Computed values

Formula, Case, Functional, Remark, Result
"Br/Si(111), coverage 15.6 Br nm⁻², adsorbed on the clean 2×2 adatom/rest-atom reconstruction", "removal of one surface atom as SiBr4(g), lateral cell area of 1.53 nm²", r2SCAN+rVV10, "not checked against measurements; a rebuilt layer, which a real surface needn't reach; an upper bound", "E_removal (easiest site found, any ligands from the surface) 0.82 eV"
O interstitial defect near the Al₂O₃–Al₀.₂₅Ga₀.₇₅N(0001) interface, "0.5 Å into the Al0.25Ga0.75N from interface 1, the Ga face, (0001), of Al0.25Ga0.75N against Al2O3, bonded to 1 Al + 3 Ga at charge +2, bonded to 1 Al + 2 Ga at charge -2, Fermi level at the VBM of Al0.25Ga0.75N, against O2 molecules", HISS, one site in one model; includes a wider rearrangement of the stack; the defect moves or rebonds away from this site; not checked against measurements, "formation energy, charge state +2 -2.52 eV; formation energy, charge state +1 -1.33 eV"